| formula | space group | functional | remark | net spin moment [μB/atom] |
|---|---|---|---|---|
| BaNbSe5Zr | P-1, triclinic | r2SCAN | the magnetic order is undecided | 0.0 |
| Ti4RuGe | Pm | r2SCAN | - | 0.0 |
| AsBi3Cr | P21, monoclinic | r²SCAN+rVV10 | - | 0.0 |
| AgCu2In3 | P21/c, monoclinic | r2SCAN | - | 0.0 |